DFT results

Within B3LYP-D4/C-PCM, the third transition state in the aqueous cleavage of the Si-O bond of Si(OH)2F-OSi(OH)3 (a cluster model of SiO2) by water (helped by H3PO4) (3 further explicit waters, etchant at 1 mol/L, associative path; at this point: Si-O breaks) is found to have a Si-O distance (bond to the leaving group) of 2.246 Å and a magnitude of the imaginary frequency of 141 cm-1.
S$_{i}$ diffusion in N1 Ti1 (space group Fm$\bar{3}$m) (resting state: S_N + kicked-out N) was studied in PBEsol + harmonic transition-state theory on rescaled r²SCAN geometries and vibrations (remark: not checked against measurements; the small cell strains the interstitial, raising its energy; the small cell strains the saddle, raising its energy; most of the impurity would be trapped at vacancies, so a measured diffusivity would be lower), where its log10 of the diffusivity in m²/s (100 °C) equals -44.0, its log10 of the diffusivity in m²/s (400 °C) equals -27.4, its log10 of the diffusivity in m²/s (800 °C) equals -19.7, its activation energy of diffusion (Arrhenius slope at 400 °C) equals 2.76 eV and its log10 of the diffusion prefactor D0 in m²/s (400 °C) equals -6.8.
Within r²SCAN+rVV10, the etch step Cl(g) → Cl (on the site's own Si), with the surface's Si-Si (the named bond) parted (the first reaction of Cl• near the Si-Si back bond of (*Si)2SiCl2; once the site has reacted with 1 HCl) on (111) surface of silicon with one H atop every top-layer Si atom (simulation cell with a 1.15 nm² cross-section parallel to the surface) (remark: the path was followed in a higher electronic state; without the halogen atom's spin-orbit coupling) is found to have a zero-point correction to the reaction energy (from the separated reactants to the product) of 0.02 eV.
the gas-phase reaction PH2Et → PH3 + C2H4 was studied in PBE0-D3(BJ) (remark: not checked against measurements), where its activation enthalpy at 298 K (one step) equals 284.3 kJ/mol and its activation entropy at 298 K and 1 bar (one step) equals 4 J/(mol K).
Cl_O in amorphous In-Ga-Zn-O (In:Ga:Zn = 1:3:6) (O site, bond lengths before defect formation: 1.83 Å to Ga, 2.04 Å to Zn, 2.13 Å to In, ε$_F$ at CBM, vs. ½Cl$_2$ and ½O$_2$) was studied in DFT (r2SCAN) (remark: a learned potential made the glass; not checked against measurements; one site in one model; in a larger cell the conduction band may take its electrons), where its formation energy (charge -1) equals 2.43 eV.
the gas-phase ion-pair process e⁻ + ScCl$_2$(NCO) → ScCl$_2$⁺ + NCO⁻ + e⁻ was studied in CCSD(T)//ωB97X-D3(BJ) (remark: not checked against measurements), where its thermochemical threshold energy at 0 K equals 8.95 eV.
Tetrakis(dimethylamido)hafnium adsorbed on a full inhibitor layer of bis(dimethylamino)dimethylsilane (bound by SiMe2(NMe2)2 + H* → SiC4H12N* + C2H7N; 0.7 per nm²) on methylated amorphous SiO2 (a model of SiOCH), with 2.8 Si-CH3 and 1.4 OH per nm² (1.45 nm² cell, gas at 10 Pa) was studied in transition-state theory on rev-vdW-DF2//r²SCAN+rVV10 (remark: not checked against measurements; one patch of a glass that a learned potential made; the slab may have a lower form; with estimated vibrations), where its log10 of the equilibrium fractional coverage by the intact molecule, ignoring reactions (250 °C) equals -9.1.
An O atom (neighbours Zn at 1.93 Å (which has 4 O), Zn at 1.98 Å (4 O), Zn at 2.05 Å (4 O), In at 2.22 Å (6 O); 2.14 Å from the defect) at an O vacancy (charge +2; the missing O was bonded to 3 In and 1 Zn; nearest metals Zn at 1.7 Å, In at 2.6 Å, In at 2.7 Å, In at 2.8 Å and Zn at 3.2 Å) in a-InZnO (In:Zn = 1:3) was studied in HSE06 on r²SCAN geometries (remark: such values missed their lab check; a learned potential made the glass; includes a lasting rearrangement of the glass), where its quadrupole coupling C_Q of ¹⁷O equals 2.04 MHz and its field-gradient asymmetry η equals 0.29.
Within DFT (r2SCAN), off-center Cl on Zr's site in Al3 Zr1 (space group I4/mmm) (ZrAl3 prototype, tI16) (remark: not checked against measurements) is found to have a formation energy relative to that of Cl's most stable site (extreme Al-rich limit, where a native defect costs no energy) of 0.00 eV, a formation energy relative to that of Cl's most stable site (extreme Zr-rich limit, where a native defect costs no energy) of 1.61 eV and a formation energy relative to that of Cl's most stable site (chemical potentials midway between their two extremes) of 0.00 eV.
formation of cyclo[CH(O)CHCH$_2$CHCHCH]* and H* from cyclo[CH(O)CHCH$_2$CH$_2$CHCH]* on the Rh(211) facet was studied in harmonic transition-state theory on r²SCAN+rVV10//rev-vdW-DF2 (remark: the same calculation in rev-vdW-DF2 missed its lab check on barriers; the slab's lower magnetic state isn't used), where its log10 of the forward rate constant in s⁻¹ (200 °C) equals 12.0, its log10 of the forward rate constant in s⁻¹ (300 °C) equals 12.1, its log10 of the forward rate constant in s⁻¹ (400 °C) equals 12.2 and its log10 of the backward rate constant in s⁻¹ (300 °C, per site at unit coverages) equals 5.7.
beta-Mn-type Mo$_3$Al$_2$C (after r2SCAN structural relaxation) was studied in r²SCAN + Boltzmann transport with a constant relaxation time (remark: this method missed its lab check on Hall coefficients for a constant mean free path), where its ordinary weak-field Hall coefficient at 295 K (negative if electron-like) equals 12.5 ×10⁻¹⁰ m³/C.
Within scalar-relativistic r²SCAN, an isolated pair of neutral Ne and Pd atoms (lowest electronic state found, classical scattering by the repulsive part of the potential, by centre-of-mass energy) (remark: not checked against measurements) is found to have a momentum-transfer cross section (at 100 eV) of 3.19 Å², a momentum-transfer cross section (at 300 eV) of 1.88 Å², a momentum-transfer cross section (at 1000 eV) of 0.942 Å² and a momentum-transfer cross section (at 3000 eV) of 0.443 Å².
Te1 Tl1 (space group I4/mcm) (after r2SCAN structural relaxation) was studied in LAK (remark: without dispersion, so weakly bound layers or chains may lie too far apart), where its mean Fermi velocity equals 5.77 ×10⁵ m/s.
The reaction C2H3O2* + H2 → AcOH + H* at a full inhibitor layer of acetic acid (bound by AcOH + NH2* → C2H3O2* + NH3; 4.3 per nm²) on amorphous Si3N4 with 4.3 NH2 and 4.3 NH per nm² (1.16 nm² cell) was studied in HSE06-D3(BJ)//r²SCAN+rVV10 (remark: r2SCAN+rVV10 missed its lab check on layers' densities and losses; its edge-sharing tetrahedra may be unusually reactive; one patch of a glass that a learned potential made; the slab has a lower form), where its activation barrier (from the adsorbed state) equals 2.01 eV, its transition-state energy (relative to the separated reactants) equals 1.91 eV, its reaction energy (from the separated reactants to the adsorbed products) equals 0.23 eV, its reaction energy (from the separated reactants to the separated products) equals 0.94 eV and its desorption energy of the gaseous product equals 0.71 eV.
Within DFT (r2SCAN), Zn incorporated on the Ca sublattice in fluorite CaF$_2$ (remark: this charge state isn't settled) is found to have a distance from the Zn atom to its nearest neighbour, F (charge +1) of 2.05 Å and a displacement of the Zn atom from the lattice site (charge +1) of 0.32 Å.
Within DFT (LDA), polar orthorhombic (Pca21) HfO2 with uncompensated vacancies on 3.12% of the O sites (stress-free, Hf32O62 cell, single domain, axis 1 the long one and 3 along the polarization as counted from fluorite) (remark: not checked against measurements) is found to have a piezoelectric constant d33 of -3.9 pm/V, a piezoelectric constant d31 of -0.8 pm/V, a piezoelectric constant d32 of -1.7 pm/V, a piezoelectric constant d15 of -1.2 pm/V, a piezoelectric constant d24 of 7.6 pm/V and a piezoelectric constant d33,f of a clamped film (along c) of -4.82 pm/V.
The reaction Si-Si + HF → Si-F + H-Si of one molecule with one Si-Si bond in silicon-rich hydrogenated amorphous silicon nitride (SiN:H) with 13% H (modelled as Si52N56H16) (at one 2.44 Å bond picked for a low product, with the attacked Si bonded to 3 N and 1 Si, and the leaving Si to 3 N and 1 Si at angles of 90°, 114° and 119° to the bond, in the product) was studied in r²SCAN+rVV10 (remark: the glass is a bond-switching model), where its distance from the attacked Si to the leaving Si equals 3.97 Å, its distance from the attacked Si to the molecule's F equals 1.61 Å, its distance from the molecule's F to the transferred H equals 4.11 Å and its distance from the leaving Si to the transferred H equals 1.48 Å.
O segregant at the N-terminated Ru(0001)/TiN(111) coincidence interface (energetically preferred site, 1.01 nm² of interface per solute atom, 16:13 surface cells matched at 13.9°, mismatch strain of 0.3% and 0.3% taken up by TiN) was studied in DFT (r2SCAN) (remark: an idealized interface, with no sites tried inside the TiN), where its shortest O-Ru distance from the solute equals 1.98 Å, its Bader charge of the O solute equals -0.88 e and its Voronoi volume of the O solute equals 12.6 Å³.
monoclinic (P21/c) ZrO$_2$ where La and Ti occupy 12.5% and 6.25% of the cation sites and compensating vacancies occupy 3.12% of the O sites (zero stress, one Zr$_{26}$La$_4$Ti$_2$O$_{62}$ special quasirandom structure (SQS)) was studied in r²SCAN+rVV10 (remark: not checked against measurements), where its shortest edge of the pseudocubic cell equals 5.181 Å, its middle edge of the pseudocubic cell equals 5.231 Å and its longest edge of the pseudocubic cell equals 5.359 Å.
Within DFT-PBEsol, In+Ta co-substituted ZrO$_2$ with the tetragonal P42/nmc structure (cation-site fractions: 3.12% In, 3.12% Ta) (zero stress, one Zr$_{30}$InTaO$_{64}$ special quasirandom structure (SQS)) (remark: not checked against measurements) is found to have a shortest edge of the pseudocubic cell of 5.069 Å, a middle edge of the pseudocubic cell of 5.069 Å and a longest edge of the pseudocubic cell of 5.190 Å.
Ga on the Al site at the 180° domain boundary on the (21$\bar{3}$0) plane in wurtzite AlN (IDB*, kink density 1 per 2.5 cells, wall displacement via kink migration, charge 0, wall coverage one defect per 123 Å²) was studied in r²SCAN+rVV10, where its shortest bond of Ga (at its best place at the wall) equals 1.94 Å, its Bader charge of Ga (at its best place at the wall) equals 1.66 e, its shortest bond of Ga (in its preferred domain) equals 1.94 Å and its Bader charge of Ga (in its preferred domain) equals 1.66 e.
Within rev-vdW-DF2, the decomposition of the SiN adsorbate to N and Si adatoms on mixed Al/Co-terminated CoAl(110) (remark: not checked against measurements) is found to have a reaction energy (each species adsorbed separately) of -0.17 eV.
Ti substituting for Al at the (112)[1-10] symmetric tilt grain boundary in θ-CuAl2 (most stable site, one solute atom per 0.83 nm²) was studied in DFT (r2SCAN), where its shortest Ti-Cu distance from the solute equals 2.69 Å, its shortest Ti-Al distance from the solute equals 2.72 Å, its Hirshfeld magnetic moment of the Ti solute equals 0.00 μB and its Voronoi volume of the Ti solute equals 15.9 Å³.
The reaction MoCl4* + H2 → MoHCl3* + HCl on AlN(0001) with its topmost Al atoms 75% NH$_2$-capped and 25% NH$_3$-capped, following MoCl$_5$ chemisorption via N-H* + MoCl$_5$ → N-MoCl$_4$* + HCl (1.00 nm² supercell, gas pressure 10 Pa) was studied in transition-state theory on optB88-vdW//r²SCAN+rVV10 (remark: not checked against measurements; the polar slab has an unscreened field; the precursor's own reaction is doubtful), where its Arrhenius activation energy of the reaction from the adsorbed state (250 °C) equals 1.27 eV, its log10 of the rate constant of the reaction from the adsorbed state in s⁻¹ (250 °C) equals -2.1, its log10 of the reverse rate constant in s⁻¹ (250 °C) equals 6.5, its Arrhenius activation energy of desorption of the gaseous product (250 °C) equals 0.43 eV, its log10 of the rate constant of desorption of the gaseous product in s⁻¹ (250 °C) equals 10.9 and its log10 of the reaction probability per collision (250 °C) equals -14.9.